DFT results

| Compound | Space group | Functional | K0 [GPa] |
|---|---|---|---|
| MgAg2SnSe4 | I-42m, #121 | SevenNet-l3i5+D3(BJ) (machine-learned potential) | 50 |
| Ga2BAlN3P | Pm | HSE06 hybrid DFT | 186 |